| compound | symmetry | functional | result |
|---|---|---|---|
| LiBaCeCl6 | P-31c | r2SCAN+U | m_e* (DOS) 31 m_e; 300 K effective density of conduction-band states N_C 4.3e+21 cm⁻³; energy separation to the next conduction band of the same spin 0.00 eV; energy separation to the opposite-spin conduction band minimum 0.84 eV; m*_DOS,h 27 m_e; VB effective density of states at 300 K 3.5e+21 cm⁻³ |
| hexagonal alpha-dialuminum trisulfide | - | r²SCAN | m_e* (DOS) 0.97 m_e; 300 K effective density of conduction-band states N_C 2.4e+19 cm⁻³; energy offset of the second conduction band from the first 0.17 eV; effective mass of holes 1.8 m_e; m*_DOS,h 1.5 m_e; VB effective density of states at 300 K 4.8e+19 cm⁻³ |
| Ba2ScPaS6 | P21/c, #14 | r2SCAN+rVV10 | m_e* (DOS) 15 m_e; 300 K effective density of conduction-band states N_C 1.4e+21 cm⁻³; energy offset of the second conduction band from the first 0.00 eV; effective mass of holes 2.7 m_e; m*_DOS,h 6.2 m_e; VB effective density of states at 300 K 3.9e+20 cm⁻³ |
| Ti7Sn3O20 | Cmmm, #65 | r²SCAN | m_e* (DOS) 1.3 m_e; 300 K effective density of conduction-band states N_C 3.8e+19 cm⁻³; energy offset of the second conduction band from the first 0.25 eV; effective mass of holes 2.0 m_e; m*_DOS,h 1.9 m_e; VB effective density of states at 300 K 6.3e+19 cm⁻³ |
| LiFe3O4 | P-1 | r2SCAN+U | m_e* (DOS) 6.7 m_e; 300 K effective density of conduction-band states N_C 4.4e+20 cm⁻³; energy separation to the next conduction band of the same spin 0.10 eV; effective mass of holes 4.3 m_e; m*_DOS,h 11 m_e; VB effective density of states at 300 K 9.7e+20 cm⁻³ |
| C14H14FNO2 | P-1, #2 | r2SCAN+rVV10 | m_e* (DOS) 6.8 m_e; 300 K effective density of conduction-band states N_C 4.5e+20 cm⁻³; energy offset of the second conduction band from the first 0.01 eV; effective mass of holes 7.5 m_e; m*_DOS,h 6.0 m_e; VB effective density of states at 300 K 3.7e+20 cm⁻³ |
| TiGeSe3 | Pnma | r2SCAN+rVV10 | m_e* (DOS) 2.1 m_e; 300 K effective density of conduction-band states N_C 7.9e+19 cm⁻³; energy offset of the second conduction band from the first 0.00 eV; effective mass of holes 0.80 m_e; m*_DOS,h 1.6 m_e; VB effective density of states at 300 K 5.2e+19 cm⁻³ |
| PtCrGeO6 | P42nm | r²SCAN | m_e* (DOS) 9.5 m_e; 300 K effective density of conduction-band states N_C 7.3e+20 cm⁻³; energy separation to the next conduction band of the same spin 0.00 eV; energy separation to the opposite-spin conduction band minimum 1.18 eV; effective mass of holes 1.4 m_e; m*_DOS,h 2.3 m_e |
| SrTcTeO6 | P312, #149 | r²SCAN | m_e* (DOS) 4.9 m_e; 300 K effective density of conduction-band states N_C 2.7e+20 cm⁻³; energy separation to the next conduction band of the same spin 0.41 eV; effective mass of holes 6.8 m_e; m*_DOS,h 12 m_e; VB effective density of states at 300 K 1e+21 cm⁻³ |
| Nb2FeRuSb2 | Pm, #6 | r²SCAN | m_e* (DOS) 0.67 m_e; 300 K effective density of conduction-band states N_C 1.4e+19 cm⁻³; energy offset of the second conduction band from the first 0.00 eV; effective mass of holes 0.94 m_e; m*_DOS,h 1.3 m_e; VB effective density of states at 300 K 3.6e+19 cm⁻³ |
| C16H23N3O5 | P1, #1 | r2SCAN+rVV10 | m_e* (DOS) 5.9 m_e; 300 K effective density of conduction-band states N_C 3.6e+20 cm⁻³; energy offset of the second conduction band from the first 0.89 eV; effective mass of holes 11 m_e; m*_DOS,h 8.8 m_e; VB effective density of states at 300 K 6.5e+20 cm⁻³ |
| Na3AlCr2S6 | C2/m | r²SCAN | m_e* (DOS) 2.7 m_e; 300 K effective density of conduction-band states N_C 1.1e+20 cm⁻³; energy separation to the next conduction band of the same spin 0.12 eV; energy separation to the opposite-spin conduction band minimum 0.23 eV; effective mass of holes 3.1 m_e; m*_DOS,h 3.8 m_e |
| BaLa2CoO5 | Immm, #71 | r2SCAN+U | m_e* (DOS) 0.94 m_e; 300 K effective density of conduction-band states N_C 2.3e+19 cm⁻³; energy separation to the next conduction band of the same spin 0.74 eV; effective mass of holes 5.2 m_e; m*_DOS,h 8.1 m_e; VB effective density of states at 300 K 5.8e+20 cm⁻³ |
| C28H28Cl2Sn2 | P-1 | r2SCAN+rVV10 | m_e* (DOS) 2.4 m_e; 300 K effective density of conduction-band states N_C 9.4e+19 cm⁻³; energy offset of the second conduction band from the first 0.02 eV; effective mass of holes 3.9 m_e; m*_DOS,h 5.0 m_e; VB effective density of states at 300 K 2.8e+20 cm⁻³ |
| sodium metaphosphate (NaPO3) | Pnma, #62 | r²SCAN | m_e* (DOS) 0.54 m_e; 300 K effective density of conduction-band states N_C 9.9e+18 cm⁻³; energy offset of the second conduction band from the first 0.70 eV; effective mass of holes 25 m_e; m*_DOS,h 26 m_e; VB effective density of states at 300 K 3.3e+21 cm⁻³ |
| Rb2PdSe2 | Immm, #71 | r2SCAN+rVV10 | m_e* (DOS) 2.6 m_e; 300 K effective density of conduction-band states N_C 1.1e+20 cm⁻³; energy offset of the second conduction band from the first 2.60 eV; effective mass of holes 1.5 m_e; m*_DOS,h 5.0 m_e; VB effective density of states at 300 K 2.8e+20 cm⁻³ |
| HfGeO4 | I41/amd | r²SCAN | m_e* (DOS) 0.49 m_e; 300 K effective density of conduction-band states N_C 8.5e+18 cm⁻³; energy offset of the second conduction band from the first 1.33 eV; effective mass of holes 2.6 m_e; m*_DOS,h 4.3 m_e; VB effective density of states at 300 K 2.2e+20 cm⁻³ |
| Na2Fe(CO3)(PO4) | P21/m, #11 | r2SCAN+U | m_e* (DOS) 18 m_e; 300 K effective density of conduction-band states N_C 1.9e+21 cm⁻³; energy separation to the next conduction band of the same spin 0.03 eV; m*_DOS,h 19 m_e; VB effective density of states at 300 K 2.1e+21 cm⁻³; spacing between the uppermost valence band and the next one of like spin 0.01 eV |
| C14H26N2O12Zn | P-1, #2 | r2SCAN+rVV10 | m_e* (DOS) 8.7 m_e; 300 K effective density of conduction-band states N_C 6.5e+20 cm⁻³; energy offset of the second conduction band from the first 0.65 eV; effective mass of holes 16 m_e; m*_DOS,h 8.5 m_e; VB effective density of states at 300 K 6.2e+20 cm⁻³ |
| C7H6BNO2 | Fdd2, #43 | r2SCAN+rVV10 | m_e* (DOS) 10 m_e; 300 K effective density of conduction-band states N_C 8.5e+20 cm⁻³; energy offset of the second conduction band from the first 0.00 eV; effective mass of holes 41 m_e; m*_DOS,h 23 m_e; VB effective density of states at 300 K 2.7e+21 cm⁻³ |
| Na2IrH2F8 | C2/m, #12 | r²SCAN | m_e* (DOS) 18 m_e; 300 K effective density of conduction-band states N_C 2e+21 cm⁻³; energy separation to the next conduction band of the same spin 2.71 eV; energy separation to the opposite-spin conduction band minimum 2.30 eV; effective mass of holes 19 m_e; m*_DOS,h 10 m_e |
| AgCd2InS4 | I-42m, #121 | r2SCAN+rVV10 | m_e* (DOS) 0.15 m_e; 300 K effective density of conduction-band states N_C 1.4e+18 cm⁻³; energy offset of the second conduction band from the first 2.16 eV; effective mass of holes 0.88 m_e; m*_DOS,h 0.97 m_e; VB effective density of states at 300 K 2.4e+19 cm⁻³ |
| KVBrCl4 | C2/m | r2SCAN+U+rVV10 | m_e* (DOS) 4.0 m_e; 300 K effective density of conduction-band states N_C 2e+20 cm⁻³; energy separation to the next conduction band of the same spin 0.11 eV; energy separation to the opposite-spin conduction band minimum 0.80 eV; effective mass of holes 4.7 m_e; m*_DOS,h 4.3 m_e |
| C24H28LiN8S4Sm | I-4, #82 | r2SCAN+rVV10 | m_e* (DOS) 7.7 m_e; 300 K effective density of conduction-band states N_C 5.3e+20 cm⁻³; energy offset of the second conduction band from the first 0.22 eV; effective mass of holes 6.3 m_e; m*_DOS,h 7.8 m_e; VB effective density of states at 300 K 5.5e+20 cm⁻³ |
| FrMo3O8 | P-3m1, #164 | r2SCAN+U | m_e* (DOS) 4.9 m_e; 300 K effective density of conduction-band states N_C 2.7e+20 cm⁻³; energy separation to the next conduction band of the same spin 0.09 eV; effective mass of holes 2.9 m_e; m*_DOS,h 7.0 m_e; VB effective density of states at 300 K 4.6e+20 cm⁻³ |
| Ba2SrWO6 | Fm-3m, #225 | r²SCAN | m_e* (DOS) 2.0 m_e; 300 K effective density of conduction-band states N_C 7.1e+19 cm⁻³; energy offset of the second conduction band from the first 0.98 eV; effective mass of holes 2.8 m_e; m*_DOS,h 8.6 m_e; VB effective density of states at 300 K 6.3e+20 cm⁻³ |
| C15H15NO6S | P-1, #2 | r2SCAN+rVV10 | m_e* (DOS) 6.2 m_e; 300 K effective density of conduction-band states N_C 3.9e+20 cm⁻³; energy offset of the second conduction band from the first 0.13 eV; effective mass of holes 5.5 m_e; m*_DOS,h 6.3 m_e; VB effective density of states at 300 K 3.9e+20 cm⁻³ |
| Na2LiTiCl6 | P1, #1 | r2SCAN+U | m_e* (DOS) 8.9 m_e; 300 K effective density of conduction-band states N_C 6.6e+20 cm⁻³; energy separation to the next conduction band of the same spin 0.01 eV; energy separation to the opposite-spin conduction band minimum 0.64 eV; effective mass of holes 11 m_e; m*_DOS,h 7.4 m_e |
| AgPuSe2 | P-421m, #113 | r2SCAN+rVV10 | m_e* (DOS) 5.0 m_e; 300 K effective density of conduction-band states N_C 2.8e+20 cm⁻³; energy separation to the next conduction band of the same spin 0.00 eV; energy separation to the opposite-spin conduction band minimum 0.60 eV; effective mass of holes 1.3 m_e; m*_DOS,h 2.2 m_e |
| ScAgPo2 | P-3m1, #164 | r2SCAN+rVV10 | m_e* (DOS) 3.1 m_e; 300 K effective density of conduction-band states N_C 1.4e+20 cm⁻³; energy offset of the second conduction band from the first 0.79 eV; effective mass of holes 0.20 m_e; m*_DOS,h 0.47 m_e; VB effective density of states at 300 K 8e+18 cm⁻³ |
| CsCeZnTe3 | Cmcm, #63 | r2SCAN+rVV10 | m_e* (DOS) 18 m_e; 300 K effective density of conduction-band states N_C 1.9e+21 cm⁻³; energy separation to the next conduction band of the same spin 0.00 eV; m*_DOS,h 29 m_e; VB effective density of states at 300 K 3.8e+21 cm⁻³; spacing between the uppermost valence band and the next one of like spin 0.00 eV |
| K2Na2HgAs2 | R-3m, #166 | r2SCAN+rVV10 | m_e* (DOS) 0.27 m_e; 300 K effective density of conduction-band states N_C 3.4e+18 cm⁻³; energy offset of the second conduction band from the first 2.00 eV; effective mass of holes 3.3 m_e; m*_DOS,h 5.6 m_e; VB effective density of states at 300 K 3.4e+20 cm⁻³ |